First-principles data

Task: estimate the BEEF-vdW result for Ag1 Mn1 S4 Zr1 [Imma] (remark: not the ground state).
Answer: highest spin magnetic moment among all atomic sites 3.766 Bohr magnetons

Task: estimate the optPBE-vdW result for Au1 Co1 Na2 O4 [Amm2] (remark: not the ground state).
Answer: highest spin magnetic moment among all atomic sites 1.508 Bohr magnetons